DFT-PBEsol run on NbMo7 [I4/mmm] finished: elastic constant C33 = 473.9 GPa, elastic constant C44 = 99.46 GPa, Poisson's ratio (Hill average) = 0.304, longitudinal speed of sound in a polycrystal = 6.475 km/s, transverse speed of sound in a polycrystal = 3.435 km/s, elastic Debye temperature = 457.7 K
rVV10 run on ZrWSe2Te2 [P3m1] finished: elastic constant C33 = 48.07 GPa, elastic constant C44 = 16.43 GPa, Poisson's ratio (Hill average) = 0.246
DFT-PBEsol run on Ba2TiS2Se2 [I4/mmm] finished: elastic constant C33 = 103.3 GPa, elastic constant C44 = 18.55 GPa, Poisson's ratio (Hill average) = 0.288, longitudinal speed of sound in a polycrystal = 4.396 km/s, transverse speed of sound in a polycrystal = 2.397 km/s, elastic Debye temperature = 269.5 K
SOGGA run on Au2AgZn intermetallic [P4/mmm] finished: elastic constant C33 = 161.2 GPa, elastic constant C44 = 64.08 GPa, Poisson's ratio (Hill average) = 0.413, longitudinal speed of sound in a polycrystal = 3.571 km/s, transverse speed of sound in a polycrystal = 1.373 km/s, elastic Debye temperature = 184.8 K
HISS run on Pb2CoZnO2Se2 [P3m1] (remark: not the ground state) finished: elastic constant C33 = 91.72 GPa, elastic constant C44 = 26.78 GPa, largest spin moment on one atom = 2.523 μB, Poisson's ratio (Hill average) = 0.332, longitudinal speed of sound in a polycrystal = 3.724 km/s, transverse speed of sound in a polycrystal = 1.867 km/s
HSEsol run on VPt3Zn2 intermetallic [P4/mmm] finished: elastic constant C33 = 307.6 GPa, elastic constant C44 = 108.1 GPa, Poisson's ratio (Hill average) = 0.313, longitudinal speed of sound in a polycrystal = 4.825 km/s, transverse speed of sound in a polycrystal = 2.518 km/s, elastic Debye temperature = 349.9 K
DFT-PBEsol run on CaSc2HfO6 (calcium scandium hafnium oxide) [R-3] finished: elastic constant C33 = 128.8 GPa, elastic constant C44 = 36.99 GPa, Poisson's ratio (Hill average) = 0.259, longitudinal speed of sound in a polycrystal = 6.298 km/s, transverse speed of sound in a polycrystal = 3.594 km/s, elastic Debye temperature = 495.9 K
GFN1-xTB (tight binding) run on BeAg2I4 [I-42m] finished: elastic constant C33 = 30.38 GPa, elastic constant C44 = 9.23 GPa, Poisson's ratio (Hill average) = 0.315, longitudinal speed of sound in a polycrystal = 2.250 km/s, transverse speed of sound in a polycrystal = 1.170 km/s, elastic Debye temperature = 118.8 K